- elemental silicon, 2D form: GFN1-xTB (tight binding) (remark: without LO-TO splitting) highest-frequency Γ mode without LO–TO splitting 584 1/cm